DFT results

| compound | space group | system | functional | remark | formation enthalpy [eV] |
|---|---|---|---|---|---|
| rhombohedral hafnium zirconium molybdenum carbide (Hf2Zr2MoC5) | R3m, No. 160 | neutral Hf vacancy (site 1 of 2), 30-atom supercell, referenced to the pure elements | DFT-PBEsol | - | 9.62 |
| rhombohedral MgScPd4Sn2 intermetallic | R-3m, No. 166 | neutral Sn vacancy, 32-atom supercell, referenced to the pure elements | DFT-PBEsol | - | 2.62 |
| trigonal lead zirconium titanium oxide (Pb3Zr2TiO9) | P3m1, No. 156 | neutral Zr vacancy (site 2 of 2), 30-atom supercell, referenced to the pure elements | DFT (r2SCAN) | - | 15.90 |
| cubic MnIrCoAl intermetallic | F-43m, No. 216 | neutral Ir vacancy, 32-atom supercell, referenced to the pure elements | TM | doubtful: it includes the strain energy of another functional's geometry | 2.56 |
| monoclinic Al8PAs5Sb2 | Pm, No. 6 | neutral As antisite on the Al site (site 2 of 8), 48-atom supercell, referenced to the pure elements | DFT-PBEsol | - | 2.15 |
| tetragonal Pb6SSe3Te2 | P4mm, No. 99 | neutral S antisite on the Se site (site 3 of 3), 24-atom supercell, referenced to the pure elements | DFT-PBEsol | - | 0.08 |
| tetragonal lanthanum gold germanide (LaAu2Ge2) | P4/nmm, No. 129 | neutral Au vacancy (4-fold site), 30-atom supercell, referenced to the pure elements | SG4 | doubtful: it includes the strain energy of another functional's geometry | 1.41 |
| SnGe2Si5 | Pmm2 | neutral Ge vacancy (site 2 of 2), 32-atom cell, from the pure elements | PET-OMat-S (machine-learned potential) | - | 2.72 |